First-principles data

## InGa2N3 (indium gallium nitride) (space group Imm2), (100)-plane biaxial strain: +2%
PET-MAD-S 1.6 (machine-learned potential) results
energy relative to the unstrained cell: 11.18 meV/atom
mean in-plane stress, positive in tension: 6.925 GPa

## CsH2I (space group Pmmn), (001)-plane biaxial strain: +1.6%
r²SCAN results
energy relative to the unstrained cell: 0.793 meV/atom
mean in-plane stress, positive in tension: 0.241 GPa

## Mg2AgGaSe4 (magnesium silver gallium selenide) (space group I-42m), applied [100]–[001] shear of +3.38%
SevenNet-0+D3(BJ) (machine-learned potential) results
energy relative to the unstrained cell: 1.823 meV/atom
shear stress: 0.682 GPa

## K4H2ClBr (space group P2/m), -1.5% biaxial strain in the (001) plane
r²SCAN results
energy relative to the unstrained cell: 1.102 meV/atom
mean in-plane stress, positive in tension: -0.421 GPa

## Cd3In2GaP3Se3 (space group Cm), +0.8% biaxial strain in the (010) plane
r²SCAN results
energy relative to the unstrained cell: 1.211 meV/atom
mean in-plane stress, positive in tension: 0.924 GPa

## MgZn3O4 (magnesium zinc oxide) (space group P-43m), -3% [001] uniaxial strain
WC results
energy relative to the unstrained cell: 1.558 meV/atom
uniaxial stress, positive in tension: -0.996 GPa

## BeZnTe2 (space group Pmn21), -1.2% uniaxial strain along [001]
GGA-PBEsol results
energy relative to the unstrained cell: 0.635 meV/atom
uniaxial stress, positive in tension: -0.675 GPa

## ZnGa4P4S (space group R3m), (11-20)-plane biaxial strain: +1%
MACE-MPA-0 (machine-learned potential) results
energy relative to the unstrained cell: 1.898 meV/atom
mean in-plane stress, positive in tension: 1.451 GPa

## Hf2S (hafnium sulfide) (space group P63/mmc), (0001)-plane biaxial strain: +0.75%
MACE-MPA-0 (machine-learned potential) results
energy relative to the unstrained cell: 2.278 meV/atom
mean in-plane stress, positive in tension: 2.440 GPa

## α-B (space group R-3m), +1.2% biaxial strain in the (0001) plane
DFT-LDA results
energy relative to the unstrained cell: 3.537 meV/atom
mean in-plane stress, positive in tension: 6.715 GPa

## MgTa2O6 (magnesium tantalum oxide) (space group P42/mnm), +0.8% [110] uniaxial strain
rMS-RPBEl results
energy relative to the unstrained cell: 0.678 meV/atom
uniaxial stress, positive in tension: 2.654 GPa

## rhombohedral graphite (C) (space group R-3m), -2.4% biaxial strain in the (0001) plane
DFT-LDA results
energy relative to the unstrained cell: 43.37 meV/atom
mean in-plane stress, positive in tension: -35.53 GPa

## Mg2Pb3S5 (magnesium lead sulfide) (space group R-3m), +1% [1-100] uniaxial strain
GGA-PBEsol results
energy relative to the unstrained cell: 0.479 meV/atom
uniaxial stress, positive in tension: 0.686 GPa

## InAl7N5AsP2 (space group Pm), -1% [010] uniaxial strain
r2SCAN+D3(BJ)+SOC results
energy relative to the unstrained cell: 0.774 meV/atom
uniaxial stress, positive in tension: -1.869 GPa

## GeS2 (space group I-42d), (001)-plane biaxial strain: +3%
GGA-PBEsol results
energy relative to the unstrained cell: 1.200 meV/atom
mean in-plane stress, positive in tension: 0.433 GPa

## rocksalt ScN (space group Fm-3m), (110)-plane biaxial strain: +1.5%
r²SCAN results
energy relative to the unstrained cell: 7.768 meV/atom
mean in-plane stress, positive in tension: 7.121 GPa

## wurtzite ZnO (space group P63mc), +1% uniaxial strain along [1-100]
rigid-ion Morse (force field) results
energy relative to the unstrained cell: 0.382 meV/atom
uniaxial stress, positive in tension: 1.060 GPa

## wurtzite AlN (space group P63mc), (11-20) plane strained biaxially by -2.25%, remaining dimensions unchanged
r²SCAN results
energy relative to the unstrained cell: 17.01 meV/atom
mean in-plane stress, positive in tension: -12.09 GPa

## GaTaO4 (gallium tantalum oxide) (space group Cmmm), +3% axial strain along [010] at fixed cross-section
DFT-LDA results
energy relative to the unstrained cell: 8.252 meV/atom
uniaxial stress, positive in tension: 7.699 GPa

## InGa3AlSb5 (indium gallium aluminum antimonide) (space group R3m), (0001)-plane biaxial strain: +1%
PET-OMat-S (machine-learned potential) results
energy relative to the unstrained cell: 1.765 meV/atom
mean in-plane stress, positive in tension: 0.884 GPa

## Ti-Ru compound Ti5Ru (space group Cmmm), +3% [100] uniaxial strain
CHGNet 0.3.0 (machine-learned potential) results
energy relative to the unstrained cell: 2.618 meV/atom
uniaxial stress, positive in tension: 1.642 GPa

## beta-HgS (space group F-43m), +1% [001] uniaxial strain
PET-MAD-S 1.6+D3(BJ) (machine-learned potential) results
energy relative to the unstrained cell: 0.097 meV/atom
uniaxial stress, positive in tension: 0.139 GPa

## MgGeP2O8 (space group C2/m), +2% [001] uniaxial strain
r2SCAN+D3(BJ) results
energy relative to the unstrained cell: 1.544 meV/atom
uniaxial stress, positive in tension: 2.349 GPa

## Li2NaTaS4 (space group P-42m), +3% biaxial strain in the (001) plane
MACE-MPA-0 (machine-learned potential) results
energy relative to the unstrained cell: 6.271 meV/atom
mean in-plane stress, positive in tension: 1.006 GPa

## Ba2BeN2 (barium beryllium nitride) (space group I4/mmm), +1.5% axial strain along [100] at fixed cross-section
mBEEF results
energy relative to the unstrained cell: 1.000 meV/atom
uniaxial stress, positive in tension: 1.432 GPa

## LuCoC2 (lutetium cobalt carbide) (space group Amm2), applied [001]–[010] shear of +0.75%
HSE12 results
energy relative to the unstrained cell: 0.333 meV/atom
shear stress: 1.256 GPa

## Ag-Au-Sn compound Ag4AuSn (space group C2), -2.4% [001] uniaxial strain
GGA-PBEsol results
remark: doubtful
energy relative to the unstrained cell: 3.142 meV/atom

## ZnMoO4 (zinc molybdenum oxide) (space group P21/c), (001)-plane biaxial strain: -1.5%
GGA-PBEsol results
energy relative to the unstrained cell: 0.654 meV/atom
mean in-plane stress, positive in tension: -0.228 GPa

## 3R-AgGaO2, applied [11-20]–[0001] shear of +3%
PET-OMAD-S+D3(BJ) (machine-learned potential) results
energy relative to the unstrained cell: 0.349 meV/atom
shear stress: 0.296 GPa

## Ba2HfZrO6 (barium hafnium zirconium oxide) (space group Fm-3m), (001) plane strained biaxially by -3%, remaining dimensions unchanged
MACE-MPA-0+D3(BJ) (machine-learned potential) results
energy relative to the unstrained cell: 36.73 meV/atom
mean in-plane stress, positive in tension: -14.31 GPa

## Ti-Nb-Ni-Zn compound TiNbNi2Zn2 (space group P-3m1), +2% [1-100] uniaxial strain
PET-OMat-S (machine-learned potential) results
energy relative to the unstrained cell: 3.227 meV/atom
uniaxial stress, positive in tension: 3.685 GPa

## Sn3Si5GeC3 (space group Cm), -3% biaxial strain in the (001) plane
vdW-DF2 results
energy relative to the unstrained cell: 24.05 meV/atom
mean in-plane stress, positive in tension: -6.789 GPa